Simulation summary

the reaction Si3H8* → SiH3SiH2SiH2* + H* on Si-terminated TaSi2(10-12) precovered with 3.9 N(CH3)2 per nm², 1.53 nm² cell
functional: optB88-vdW//rev-vdW-DF2
remark: not checked against measurements; an adsorbed state may be short-lived; it may split as it lands; the surface itself rearranges; the layer rearranges into a higher form than its reference, and a lower one may exist
ΔE of reaction with adsorbates at infinite separation: -0.05 eV

TiN(111), with a full layer of NH in the places of the next N, reaction N-H* + WF6 → N-WF5* + HF (first ligand exchange), 0.93 nm² cell
functional: RPBE//r²SCAN+rVV10
remark: not checked against measurements; a structure isn't fully relaxed
pre-desorption reaction energy, from separated reactants to adsorbed products: 1.35 eV
energy needed to release the adsorbed product into the gas phase: 0.29 eV

CHC* → CH* + C* on Ir(100)
functional: RPBE//rev-vdW-DF2
remark: not checked against measurements
ΔE of reaction with adsorbates at infinite separation: -0.56 eV

reaction Zr(N(CH3)2)(Cp)* → Zr(Cp)* + N(CH3)2* on Al-terminated D023-ZrAl3(110)
functional: RPBE//rev-vdW-DF2
remark: this method puts whole depositions too far uphill
ΔE of reaction with adsorbates at infinite separation: -0.59 eV

the reaction HCOOH* → COOH* + H* on Rh(211) precovered with 1.7 acac per nm², 1.78 nm² cell, acac: acetylacetonate
functional: optB88-vdW//rev-vdW-DF2
remark: not checked against measurements
ΔE of reaction with adsorbates at infinite separation: -0.86 eV

Ge(110) with one F on each top Ge atom, etch step (*Ge)(*GeF)GeF2 + F(g) → (*GeF)GeF3 + *Ge• (F• breaking the Ge-Ge back bond; once the site has reacted with 1 F2), cell area 1.36 nm²
functional: rev-vdW-DF2//r²SCAN+rVV10
remark: not checked against measurements
ΔE_rxn (separated reactants → product): -3.67 eV
reaction energy relative to the separated reactants, at the most favorable site found: -3.89 eV

HCOOH(ads) → COOH(ads) + H(ads) on Mo(321) at a PhEt precoverage of 1.2 nm⁻², 1.67 nm² cell, PhEt: ethylbenzene
functional: r²SCAN+rVV10//rev-vdW-DF2
remark: not checked against measurements
ΔE of reaction with adsorbates at infinite separation: -0.68 eV

α-cristobalite SiO2(101) with a single-silanol density of 4.9 nm⁻², reaction O-SiH3* + OH → O-SiH2(OH)* + H (ligand's substitution by a radical; following O-H* + SiH3(NiPr2) → O-SiH3* + HNiPr2; the grafted Si is bonded to one O of the surface), simulation cell of area 1.63 nm²
functional: rev-vdW-DF2//r²SCAN+rVV10
remark: not checked against measurements
ΔE_rxn (separated reactants → separated products): -2.00 eV
pre-desorption reaction energy E_rxn (vs. separated reactants): -2.08 eV
energy change on desorption of the product molecule (adsorbed → gas): 0.09 eV

reaction AlH(CH3)2* → AlH(CH3)* + CH3* on Al-terminated RuAl(100) precovered with 2.5 Me-amd per nm², 1.61 nm² cell, Me-amd: N,N'-dimethylacetamidinate
functional: r²SCAN+rVV10//rev-vdW-DF2
remark: this method puts whole depositions too far uphill
ΔE of reaction with adsorbates at infinite separation: 0.19 eV

WOF4* → WOF3* + F* on O-precovered, Si-terminated tetragonal WSi2(112) (12.1 O/nm²), A = 1.24 nm²
functional: RPBE//rev-vdW-DF2
remark: this method puts whole depositions too far uphill; the surface itself rearranges; an adsorbed state may be short-lived; it may split as it lands; the layer rearranges into a higher form than its reference, and a lower one may exist; may include a further rebuilding of the surface
ΔE of reaction with adsorbates at infinite separation: -0.29 eV

reaction Al(CH3CH(CH2)CH3)3Cl* + Cu* → Al(CH3CH(CH2)CH3)2Cl* + Cu(CH3CH(CH2)CH3)* on Al/Cu-terminated θ-CuAl2(101)
functional: r²SCAN+rVV10//rev-vdW-DF2
remark: this method puts whole depositions too far uphill; a bond is so stretched that an adsorbate may be little more than its pieces
ΔE of reaction with adsorbates at infinite separation: -0.84 eV

surface step SiClOC(CH3)(CHC(CH3)(O))* → Cl* + SiOC(CH3)(CHC(CH3)(O))* on Sc/Si-terminated ScSi (010) (cell setting c < a < b)
functional: rev-vdW-DF2
remark: not checked against measurements
ΔE of reaction with adsorbates at infinite separation: -0.84 eV

reaction Co(tmeda)* → Co(CH3N(CH3)CH2CHN(CH3)CH3)* + H* on Co/Si-terminated CoSi2(110), tmeda: tetramethylethylenediamine
functional: RPBE//rev-vdW-DF2
remark: this method puts whole depositions too far uphill
ΔE of reaction with adsorbates at infinite separation: -0.16 eV

clean (111) surface of Cu, reaction OH* → O* + H* (ligand's decomposition on a metal; following H2O → OH* + H), surface supercell of 0.88 nm²
functional: r²SCAN+rVV10
remark: not checked against measurements
reaction energy: 0.64 eV
reaction energy to the product, at the best site found: 0.57 eV

Ta(110) with 0.8×10¹⁴ Br/cm² on its terrace, etch step *TaBr + *Br → TaBr2(g) (the Ta is an adatom, and takes Br from the terrace), cell area 1.23 nm²
functional: rev-vdW-DF2//r²SCAN+rVV10
remark: not checked against measurements; its electronic state is in doubt; the open-shell product is less sure
ΔE to the separated products: 6.23 eV

reaction cyclo[CCHCHCHCHCHCHCH]* → CHCHCHCHCHCCHCH* on Al/Cu-terminated η2-CuAl(001) (axes b < c < a)
functional: rev-vdW-DF2
remark: not checked against measurements
ΔE of reaction with adsorbates at infinite separation: 0.13 eV